monoclinic SrMg3C8 (space group Cm)
functional: DFT (PBEsol)
cell volume per atom: 13.5 Å^3/atom

YZr5Ti6Ir6 (space group Cm), middle pair
functional: HSE06 hybrid DFT
density of states N(E) averaged over approximately EF ± 0.4 eV: 0.568 states/eV per atom

(11-20) trigonal RuIrPd surface (space group P3m1), slab thickness = 4.1 Å
functional: r2SCAN meta-GGA
average nearest-neighbor distance: 2.550 Å
extent of the slab's atomic coordinates along the surface normal: 2.731 Å
minimum atomic pair distance r_min: 2.409 Å

kesterite Cu2ZnGeS4 (space group I-4), Se substituting for Cu (site 2 of 2), 1 in 8
functional: HLE16
total magnetic moment per cell: 1 μ_B
highest spin moment of any atom: 0.321 μ_B

tetragonal Sc2Pt2In (space group P4/mbm), neutral Pt monovacancy, supercell of 30 atoms
functional: r2SCAN meta-GGA
average nearest-neighbor outward relaxation at the defect site: -0.013 Å
largest atomic shift in the host crystal: 0.149 Å

orthorhombic NbNiTe5 (space group Cmcm), 2D sheet, 1-layer
functional: r2SCAN+D3(BJ)
work function Φ: 4.90 eV

tetragonal Sc4RuCo3 (space group P4/mmm)
functional: DFT (PBEsol)
a-axis length: 3.104 Å
cell length c: 12.34 Å

(1 1 0) tetragonal HfPt2Au surface (space group P4/mmm), slab thickness = 4.9 Å
functional: DFT (PBEsol)
calculated bandgap energy: 0.00 eV

(1 1 0) ferroelectric orthorhombic HfO2 surface, slab thickness = 3.6 Å
functional: r2SCAN meta-GGA
electron affinity χ: 1.89 eV
experiment: HfO2 (phase not stated): electron affinity 2.5 eV

CsCuF3 (space group I4/mcm), neutral H interstitial, 30-atom cell, from the pure elements
functional: DFT (PBEsol)
energy of formation: -0.25 eV

(1 0 0) tetragonal ordered Zr0.25Ti0.75N surface (space group I4/mmm), slab thickness = 10.8 Å
functional: r2SCAN meta-GGA
density of states N(E) averaged over approximately EF ± 0.2 eV: 0.410 states/eV per atom

(1 0 1) tetragonal Ta2Ge surface (space group I4/mcm), slab thickness = 4.0 Å
functional: DFT (PBEsol)
surface energy σ: 2.19 J m⁻²

tetragonal Y2CoNiB2N2 (space group P-4m2), neutral Co antisite on the N site, supercell of 32 atoms
functional: r2SCAN+rVV10
density of states N(E) averaged over approximately EF ± 0.4 eV: 0.331 states/eV per atom

tetragonal Ba4PBiO (space group I4mm)
functional: r2SCAN meta-GGA
a-axis length: 5.178 Å
cell length c: 18.38 Å

MgBi2F12 (space group P-1)
functional: PET-MAD-S 1.6+D3(BJ) (machine-learned potential)
ΔHf: -2.39 eV/atom

In2Ga3AsSb4 (space group Cm), neutral Ga-on-In antisite (next to 3 As and 1 Sb), 30-atom cell, from the pure elements
functional: LAK
remark: doubtful: it includes the strain energy of another functional's geometry
energy of formation: 0.00 eV

orthorhombic Al7P2As5 (space group Imm2), neutral P monovacancy, supercell of 28 atoms
functional: DD-RSH-CAM
calculated largest energy gap near the Fermi level: 0.683 eV
calculated energy gap between occupied and unoccupied states: 0.479 eV
total magnetic moment per cell: 1 μ_B
highest spin moment of any atom: 0.093 μ_B

cubic BaSrAgSb (space group F-43m)
functional: r2SCAN meta-GGA
a-axis length: 8.150 Å
crystal density: 5.577 g cm⁻³
average nearest-neighbor distance: 3.529 Å
average distance from Ag to its 8 nearest neighbors: 3.529 Å

hexagonal LaZnSi (space group P63/mmc), neutral interstitial C, supercell size: 36 atoms, reference: pure elements
functional: r2SCAN+SOC
remark: doubtful: it includes the strain energy of another functional's geometry
energy of formation: 1.21 eV

Co2Ag2Cu, (001) film, about 11 Å thick (on the ordered crystal's own axes), with Ru for the outermost Ag
functional: PBEsol+DMFT
maximum long-time d-shell magnetic moment in the paramagnetic phase: 1.074 μ_B
largest instantaneous d-shell magnetic moment: 1.682 μ_B
mass enhancement factor: 2.288

AlB2-type HfB2 (space group P6/mmm)
functional: DFT (PBEsol)
density of states N(E) averaged over approximately EF ± 0.4 eV: 0.092 states/eV per atom

Fr3LuF6 (space group I4/m)
functional: RS-DDH
calculated largest energy gap near the Fermi level: 9.535 eV
calculated energy gap between occupied and unoccupied states: 9.535 eV

tetragonal Ca2PtPd3Si4 (space group P-4m2), neutral Pt antisite on the Si site (site 1 of 3), supercell of 40 atoms
functional: r2SCAN meta-GGA
average nearest-neighbor outward relaxation at the defect site: 0.242 Å
largest atomic shift in the host crystal: 0.255 Å

orthorhombic NbMoPt2Al4 (space group Pmm2), neutral Nb antisite on the Mo site, supercell of 32 atoms
functional: TASK
remark: doubtful: a reported test of magnetic order or of stability may not show what is said of it
density of states N(E) averaged over approximately EF ± 0.4 eV: 0.481 states/eV per atom